formula, space group, system, experimental value, theory, result
NaK2AlF6, Fm-3m, -, "density = 2.99 g/cm³ (elpasolite, measured specific gravity), a = 8.119 Å (cubic Fm3m elpasolite, X-ray diffraction)", r²SCAN, volumetric mass density 3.044 g cm⁻³; mean nearest-neighbor separation 2.065 Å; a 8.084 Å; average nearest-neighbor distance at the 3-coordinate K site 2.866 Å
BeLi2SnS4, I-4, -, -, PET-OMat-S (machine-learned potential), volume 20.0 Å3/atom
NbRuZn2, P4/mmm, -, -, HSE, volume 14.8 Å3/atom
zinc-blende BeS, No. 216, -3% (001) biaxial strain, "unstrained BeS (cubic, F-43m): density = 2.37 g/cm³ (theoretical density)", r²SCAN, volumetric mass density 2.450 g cm⁻³; mean nearest-neighbor separation 2.085 Å; min. Be–1NN distance 2.085 Å; longest Be–neighbour distance in the first coordination sphere 2.085 Å; out-of-plane strain normal to (001) 2.284 %
Ga2NP, No. 160, -1.5% (0001) biaxial strain, -, r²SCAN, a 3.471 Å; cell parameter along the c axis 35.02 Å; volumetric mass density 5.028 g cm⁻³; mean nearest-neighbor separation 2.073 Å; min. P–1NN distance 2.235 Å; longest P–neighbour distance in the first coordination sphere 2.346 Å
Hf2ZrIn9, No. 69, -, -, r²SCAN, formation enthalpy -0.23 eV per atom
LuTi2InC, No. 123, -, -, SOGGA, volume 16.6 Å3/atom
ZrSnO4, No. 88, -, -, SevenNet-0 (machine-learned potential), formation enthalpy -2.46 eV per atom